{"compound": "amorphous 3:2:1 indium-gallium-zinc oxide", "system": "O atom (bonded to 2 In and 2 Ga; 2.61 Å from the defect) at interstitial H (charge -1; as H on metal; nearest metals In at 1.8 Å, Ga at 2.5 Å, Zn at 2.7 Å, In at 3.0 Å and Ga at 3.1 Å)", "method": "LAK on r2SCAN geometries", "remark": "such values missed their lab check; a learned potential made the glass; usually not the lowest form at this charge; the sign means little, as η is near 1", "quadrupole coupling C_Q of ¹⁷O [MHz]": 2.53}
{"compound": "Rh", "space_group": "#225", "system": "substitutional Mn-Mn pair on Rh sites, supercell with 108 lattice sites", "method": "PBEsol on rescaled r2SCAN geometries", "remark": "the same calculation in r2SCAN missed its lab check on indium's pairs in Cu and Ag", "binding energy (of the most stable configuration found, positive if they attract) [eV]": -0.006}
{"compound": "β-Si3N4(0001) with 6.0 NH2 and 6.0 NH per nm²", "system": "gain peak (mostly the N-H stretch of weakly hydrogen-bonded NH bonded to two Si) in the infrared difference spectrum (after less before, reacting groups only, field normal to the surface, 20 cm-1 line width) of the step N-H* + N-Hf(NH2)3* → (N)2Hf(NH2)2* + NH3 (earlier: HfCl4 binds at N-H and loses Cl as HCl, then NH3 replaces the grafted group's Cl with NH2, releasing HCl (three times)), 1.5 nm² cell", "method": "r2SCAN+rVV10", "remark": "such values missed their lab check in r2SCAN+rVV10; the product may have lower forms", "harmonic wavenumber [cm-1]": 3439}
{"compound": "clean hexagonal La₂O₃(0001) slab", "system": "ordered monolayer of the amine C12H27N (R-NH2 → RNH2*, R = dodecyl), 2.99 × 10¹⁴ molecules/cm², 2 per cell", "method": "r2SCAN+rVV10 on rev-vdW-DF2 geometries", "remark": "this kind of calculation missed its lab check; such changes were mostly too negative", "change in work function on coating (the step in the vacuum level, with no band bending) [eV]": -1.12}
{"compound": "the aqueous cleavage of the Cd-Te bond of Cd(OH)(H2O)2-TeH (a cluster model of CdTe) by HCl", "system": "3 further explicit waters, etchant at 1 mol/L, its parts already together, a path on which the metal first binds the new group", "method": "PBE0-D3(BJ)/SMD//B3LYP-D4", "remark": "this method missed its lab check; the change with temperature is unreliable; the metal has fewer neighbors than in many solids, so may react far more easily than its film; the metal may hold too few waters; ωB97M-V's barriers on metals are below measured ones", "log10 of the Eyring rate per bond in s⁻¹ (80 °C, 1 mol/L of preassociated etchant)": 3.1}
{"compound": "3-atom zinc nucleus on the surface of monolayer MoSe₂", "system": "putative global minimum, unreacted with the surface", "method": "r2SCAN+rVV10", "remark": "this method missed its lab check", "binding energy per atom against isolated adatoms (positive if bound) [eV]": 0.27, "energy to detach one atom as an isolated adatom [eV]": 0.58, "energy per atom relative to the bulk metal [eV]": 1.22, "binding energy per atom against free atoms (positive if bound) [eV]": 0.47}
{"compound": "w-AlN", "system": "substitutional hafnium impurity at the aluminum site paired with a substitutional hafnium impurity at the aluminum site, charge 0, spin 1, about Cs symmetry, nucleus: Al with 4 N at 1.80 to 1.90 Å, 3.28 Å from the atom with the most spin", "method": "DD-PBE0 on HSE06 geometries", "remark": "the ground state is unsure; the isotropic part lacks core polarization", "isotropic ²⁷Al hyperfine coupling a [MHz]": 36.2, "axial ²⁷Al hyperfine coupling b (A∥ = a + 2b) [MHz]": 2.04}
{"compound": "the reaction MoOCl4* → MoCl4* + O* on Si-terminated Mo3Si(110) precovered with 14.8 H per nm²", "system": "1.35 nm² cell", "method": "rev-vdW-DF2", "remark": "this method missed its lab check on clean surfaces' barriers; the layer rearranges into a higher form than its reference, and a lower one may exist; it may split as it lands; the saddle has no imaginary mode on a rigid slab; the saddle is mainly another motion than the bond's breaking", "activation barrier from the adsorbed reactant [eV]": 0.70}
{"compound": "Ge(100)-(2×1):I with one I on each dimer atom", "system": "etch step (*Ge)2(*GeI)GeI + Br(g) → (*Ge)2GeIBr + *GeI• (Br• breaking the Ge-Ge dimer bond), periodic surface cell, 1.28 nm² in area", "method": "RPBE//r2SCAN+rVV10", "remark": "not checked against measurements; a ligand bridges two atoms, which the equation doesn't show; its electronic state is in doubt; without the halogen atom's spin-orbit coupling", "reaction energy (from the separated reactants to the product) [eV]": 0.19}
{"compound": "Mg/Zr co-substituted wurtzite AlN with cation-site fractions of 16.7% Mg and 16.7% Zr", "system": "-3% biaxially strained (0001) film, disorder represented by a single Al₃₂Mg₈Zr₈N₄₈ SQS, concerted polarization flip through the flat-layered hexagonal structure", "method": "DFT (PBEsol)", "remark": "the same calculation in r2SCAN+rVV10 missed its lab check; real films switch at far lower fields", "intrinsic coercive field from the path's steepest slope (forward) [MV/cm]": 34.2, "intrinsic coercive field from the path's steepest slope (backward) [MV/cm]": 33.6}
{"compound": "NiAl", "space_group": "#221", "system": "(110)[11̄0] shear loading, all other σij = 0", "method": "r2SCAN meta-GGA", "distance between the Ni-Ni neighbours that the load stretches most (at 17.5% shear strain) [Å]": 3.179, "distance between the Ni-Ni neighbours that the load stretches most (at 21% shear strain) [Å]": 3.250, "distance between the Ni-Ni neighbours that the load stretches most (at 24.5% shear strain) [Å]": 3.323, "distance between the Ni-Ni neighbours that the load stretches most (at 28% shear strain) [Å]": 3.396, "distance between the Ni-Ni neighbours that the load stretches most (at 31.5% shear strain) [Å]": 3.471, "distance between the Ni-Ni neighbours that the load stretches most (at 35% shear strain) [Å]": 3.545}
{"compound": "clean Ta(110)", "system": "reaction AlMe2* → AlMe* + Me* (further dissociation; following AlMe3 → AlMe2* + Me*; the grafted Al is bonded to four Ta of the surface), slab model with a 1.23 nm² lateral cell", "method": "r2SCAN+rVV10", "remark": "not checked against measurements", "activation barrier (from the start of the path) [eV]": 0.05, "reverse barrier [eV]": 0.25}
{"compound": "amorphous gallium zinc oxide with an atomic Ga:Zn ratio of 1:1", "system": "O atom (bonded to 2 Ga and 1 Zn; to 2 Ga and 2 Zn without the defect; 2.81 Å from the defect) at an O vacancy holding one H (charge +1; as H on metal; the missing O was bonded to 1 Ga and 2 Zn; nearest metals Zn at 1.7 Å, Zn at 2.0 Å, Ga at 2.9 Å, Ga at 3.0 Å and Ga at 3.4 Å)", "method": "LAK on r2SCAN geometries", "remark": "such values missed their lab check; a learned potential made the glass", "quadrupole coupling C_Q of ¹⁷O [MHz]": -5.73}
{"compound": "bare RuAl(110)", "system": "ordered monolayer of the carboxylic acid C13H10O2 (R-COOH → RCOO* + ½ H2, R = biphenyl-4-yl)", "method": "BEEF-vdW on rev-vdW-DF2 geometries", "remark": "not checked against measurements; r2SCAN+rVV10's magnetism here may be an artefact; a small difference, which magnifies errors", "reaction energy per added molecule (on going from 3.19 to 3.99 per nm², negative if favourable) [eV]": -2.9}
{"compound": "amorphous 2:1:1 indium-gallium-zinc oxide", "system": "In atom (bonded to 6 O; 3.84 Å from the defect) at an O vacancy with one H 2.6 Å away (charge -1; as H on metal; the missing O was bonded to 3 In; the metals nearest to the vacant site are In at 1.7 Å, In at 1.8 Å, In at 2.3 Å, In at 3.1 Å and Ga at 3.4 Å)", "method": "r2SCAN meta-GGA", "remark": "not checked against measurements; a learned potential made the glass; it may ionize in a larger cell; metals trap two of the electrons, and in HSE06 such forms are almost never as stable as charge +1; without the cell's charged background, about 0.2 eV higher per unit of positive charge; with the core hole its sign may differ", "initial-state In 1s binding-energy shift (relative to its element's mean in the defect-free film) [eV]": -0.09, "initial-state In 1s binding-energy shift (relative to the same atom without the defect) [eV]": -0.09}
{"compound": "isolated slab with 6 metal-atom layers built from bulk ferroelectric Pca21 ZrO₂ in the (001) orientation", "system": "polar c axis, 1×2 supercell, 2 OH⁻ adsorbed on the positive surface and as many H⁺ on the negative, 1 Ba substituting for Zr and 1 O vacancy, all per 53 Å² cell, dopants in the central layers", "method": "r2SCAN on r2SCAN+rVV10 geometries", "remark": "not checked against measurements", "solution energy (taking up rock-salt BaO and giving off monoclinic ZrO2) [eV per Ba]": 0.408}
{"compound": "alpha-BeO", "system": "interstitial titanium atom, using elemental reference phases for the atomic chemical potentials", "method": "HSE06 hybrid DFT", "remark": "a lower state may be missing; a hybrid suits this metal reservoir poorly; not checked against measurements", "formation energy with Fermi level at valence band top (charge +4) [eV]": -7.26, "formation energy with Fermi level at valence band top (charge -3) [eV]": 34.18, "formation energy with Fermi level at valence band top (charge -4) [eV]": 43.14}
{"compound": "Cl loss from SiCl₄* to give SiCl₃* and Cl* on the Si-terminated (112) facet of tetragonal-phase MoSi₂ already carrying 14.5 F adatoms per nm²", "system": "slab area 1.24 × 10⁻¹⁴ cm² per cell", "method": "harmonic transition-state theory on rev-vdW-DF2", "remark": "this method missed its lab check on clean surfaces' barriers; the layer has a lower arrangement that the search missed; the saddle has no imaginary mode on a rigid slab; the surface itself rearranges; may include a further rebuilding of the surface; the saddle is mainly another motion than the bond's breaking; may be too fast, as any rise to the separated fragments isn't counted", "log10 of the reaction probability per collision from the gas (300 °C, if the layer doesn't block it)": -29.3}
{"compound": "OH/H-terminated GaN(101̄0) (one OH per surface Ga, one H per surface N)", "system": "etch step *Ga + *NH2 + HBr(g) → *Ga-Br + NH3(g) (HBr turning NH2 into NH3; once the site has reacted with 1 HBr), simulation box with 0.99 nm² in-plane area", "method": "rev-vdW-DF2//r2SCAN+rVV10", "remark": "not checked against measurements; other bonds change too", "reaction energy (from the separated reactants to the separated products) [eV]": 0.03, "reaction energy (from the separated reactants to the separated products, at the best site found) [eV]": 0.06}
{"compound": "amorphous indium zinc oxide with an atomic In:Zn ratio of 1:1", "system": "In atom (bonded to 6 O at 2.14 to 2.26 Å), non-defective cell, melt-quench realization 5", "method": "r2SCAN meta-GGA", "remark": "such values missed their lab check, which had only other elements; a learned potential made the glass", "quadrupole coupling C_Q of ¹¹⁵In [MHz]": -80, "field-gradient asymmetry η": 0.69}
{"compound": "amorphous 5:1:6 indium-gallium-zinc oxide", "system": "O atom (bonded to 1 In and 3 Zn; 2.69 Å from the defect) at interstitial H (charge -1; as H on metal; nearest metals In at 1.9 Å, In at 2.1 Å, Zn at 2.7 Å, Zn at 2.9 Å and In at 3.1 Å)", "method": "r2SCAN meta-GGA", "remark": "not checked against measurements; a learned potential made the glass; usually not the lowest form at this charge; without the cell's charged background, about 0.2 eV higher per unit of positive charge; with the core hole its sign may differ", "initial-state O 1s binding-energy shift (relative to its element's mean in the defect-free film) [eV]": 0.08, "initial-state O 1s binding-energy shift (relative to the same atom without the defect) [eV]": -0.14}
{"compound": "interstitial N₂ in amorphous In-Zn-O (In:Zn = 1:3)", "system": "for EF at the CB minimum and a reservoir of N₂ gas, at the edge of a void where it settles at charge 0 as undissociated N₂, one N having zero metal coordination and its partner attached to Zn at 2.27 Å", "method": "HSE06 hybrid DFT", "remark": "a learned potential made the glass; not checked against measurements; without dispersion; one site in one model", "formation energy (charge 0) [eV]": 1.48}
{"compound": "amorphous gallium zinc oxide with an atomic Ga:Zn ratio of 5:1", "system": "Zn atom (bonded to 4 O; 3.02 Å from the defect) at interstitial H (charge -1; as H on metal; nearest metals Ga at 1.6 Å, Ga at 2.3 Å, Ga at 2.8 Å, Ga at 2.9 Å and Zn at 3.0 Å)", "method": "r2SCAN meta-GGA", "remark": "such values missed their lab check; a learned potential made the glass; usually not the lowest form at this charge; the sign means little, as η is near 1", "quadrupole coupling C_Q of ⁶⁷Zn [MHz]": 11.4, "field-gradient asymmetry η": 0.94}
{"compound": "gas-phase formation of SiH₂Br₂ and SiH₃Br from SiHBr₃ and SiH₄ via ligand exchange", "method": "PBE0-D3(BJ)//ωB97X-D3(BJ)", "remark": "not checked against measurements", "reaction enthalpy at 298 K [kJ/mol]": 2.3}
{"compound": "unsupported 6-cation-layer ZrO₂ (1̄11) slab cleaved from the monoclinic P21/c phase", "system": "clean surfaces, 2 Dy substituting for Zr and 1 O vacancy per 44 Å² cell, dopants in the central layers", "method": "r2SCAN+rVV10", "remark": "not checked against measurements", "mean change on doping in the bond vectors of cation layer 1 (counted from the surface, mean of both faces) [Å]": 0.10, "mean change on doping in the bond vectors of cation layer 2 (counted from the surface, mean of both faces) [Å]": 0.14, "mean change on doping in the bond vectors of cation layer 3 (counted from the surface, mean of both faces) [Å]": 0.27}
{"compound": "bixbyite Y₂O₃", "system": "substitutional aluminum impurity at the yttrium site, Q = +2, S = 1, Y site, CN 6, avg. d(Y–O) = 2.28 Å, ~C2", "method": "HSE06 hybrid DFT", "net spin on all the Al atoms [electrons]": -0.01, "net spin on all the O atoms [electrons]": 2.07, "net spin on all the Y atoms [electrons]": -0.06}
{"compound": "NbP", "space_group": "#109", "system": "isolated 0.66 nm thick (112) slab, 6 atomic layers thick, inequivalent surfaces, Nb-terminated top covered by an ordered nitrogen overlayer at 3.4 atoms nm⁻²", "method": "RPBE on rescaled r2SCAN geometries", "remark": "not checked against measurements", "adsorption energy per N atom (against ½ N2, negative if bound, without zero-point energy) [eV]": -0.64}
{"compound": "clean Cu(110)", "system": "ordered monolayer of the amine C10H6F17N (R-NH2 → RNH2*, R = 1H,1H,2H,2H-perfluorodecyl), 3.72 × 10¹⁴ molecules/cm², 2 per cell", "method": "rev-vdW-DF2", "remark": "this kind of calculation missed its lab check; such changes were mostly too negative; a thicker slab binds a little more weakly", "change in work function on coating [eV]": -1.16}
{"compound": "amorphous indium gallium oxide with an atomic In:Ga ratio of 1:2", "system": "In atom (neighbours O at 2.03, 2.19, 2.32, 2.34 and 2.37 Å; nearest metal Ga at 3.19 Å; 1.83 Å from the defect) at an O vacancy (charge +1; the missing O was bonded to 1 In and 2 Ga; nearest metals Ga at 1.6 Å, In at 1.8 Å, Ga at 2.6 Å, Ga at 3.3 Å and In at 3.4 Å)", "method": "LAK on r2SCAN geometries", "remark": "a learned potential made the glass; this form is never the stable one in HSE06", "net s spin on the atom (in its PAW sphere) [electrons]": 0.038, "net p spin on the atom (in its PAW sphere) [electrons]": 0.049, "net d spin on the atom (in its PAW sphere) [electrons]": 0.011}
{"compound": "OsAl", "space_group": "#221", "system": "isolated 1.05 nm thick (100) slab, 7 atomic layers thick, Al-terminated top and bottom, current in the [010] direction at 300 K, site-projected within atomic spheres", "method": "r2SCAN meta-GGA", "share of the ballistic conductance (layer 1 from the top, Al) [%]": 1.4, "share of the ballistic conductance (layer 2 from the top, Os) [%]": 28.1, "share of the ballistic conductance (layer 3 from the top, Al) [%]": 0.8, "share of the ballistic conductance (layer 4 from the top, Os) [%]": 39.3}
{"compound": "gaseous PbI3", "system": "name: lead triiodide", "method": "G0W0@ωB97X-D3(BJ)//ωB97X-D3(BJ)", "remark": "not checked against measurements", "binding energy of occupied level 7 (counted from the highest, with levels of like energy grouped) [eV]": 11.6, "binding energy of occupied level 8 (counted from the highest, with levels of like energy grouped) [eV]": 16.1, "binding energy of occupied level 9 (counted from the highest, with levels of like energy grouped) [eV]": 16.5, "binding energy of occupied level 10 (counted from the highest, with levels of like energy grouped) [eV]": 20.9, "binding energy of occupied level 11 (counted from the highest, with levels of like energy grouped) [eV]": 21.7}
{"compound": "Si–O bond cleavage in the low-k organosilicate cluster model Si(OSiH₃)(CH₃)₂–OSiH₃ by HF₂⁻ with NH₄⁺ in aqueous solution", "system": "with 3 extra water molecules treated explicitly, 1 mol L⁻¹ preassembled etchant, via an associative pathway", "method": "PBE0-D3(BJ)/SMD//B3LYP-D4", "remark": "this method missed its lab check; the change with temperature is unreliable", "log10 of the Eyring rate per bond in s⁻¹ (80 °C, 1 mol/L of preassociated etchant)": -0.7}